Simulation summary

r2SCAN gives AgAl (space group Pm-3m) a mean density of states in a window of roughly ±0.2 eV centred on E_F of 0.410 states/eV per atom and a mean carrier speed at the Fermi energy of 8.039 10⁵ m/s.
HSE06 gives MgTaCu4 (space group F-43m) (+1.5% equibiaxial strain in (001)) a mean density of states in a window of roughly ±0.2 eV centred on E_F of 0.459 states/eV per atom.
HSE06 predicts that Mo6SnSi (space group P4/mmm) has a mean density of states in a window of roughly ±0.2 eV centred on E_F of 0.565 states/eV per atom, a Voigt–Reuss–Hill shear modulus of 73.37 GPa, a Young's modulus (Voigt–Reuss–Hill average) of 200.2 GPa, a C11 of 353.9 GPa, a C12 of 182.6 GPa and a C13 of 207.0 GPa.
vdW-DF2 gives Ag7Ge (space group Fm-3m) (+0.5% equibiaxial strain in (001)) a mean density of states in a window of roughly ±0.2 eV centred on E_F of 0.280 states/eV per atom.
OFR2 predicts that Ir5Ni4 (space group I4/mmm) has a mean density of states in a window of roughly ±0.2 eV centred on E_F of 1.416 states/eV per atom, a spin polarization P close to the Fermi level of -4.85 % and a highest spin magnetic moment among all atomic sites of 0.509 μB.
PBEsol predicts that PtAuAg2 (space group R-3m) (-1.2% uniaxial strain along [0001]) has a mean density of states in a window of roughly ±0.2 eV centred on E_F of 0.341 states/eV per atom, a mean carrier speed at the Fermi energy of 9.500 10⁵ m/s and a uniaxial tensile stress (negative in compression) of -2.128 GPa.
PBEsol gives BaNiPb3 (space group I4mm) (on the lattice of BaPdPb3) a mean density of states in a window of roughly ±0.2 eV centred on E_F of 0.396 states/eV per atom, a Voigt–Reuss–Hill shear modulus of 19.66 GPa, a Young's modulus (Voigt–Reuss–Hill average) of 50.46 GPa, a C11 of 66.78 GPa, a C12 of 28.55 GPa and a C13 of 24.01 GPa.
rev-vdW-DF2 gives IrAgCu2Al4 (space group P3m1) (+1.6% axial strain along [0001] at fixed cross-section) a mean density of states in a window of roughly ±0.2 eV centred on E_F of 0.237 states/eV per atom.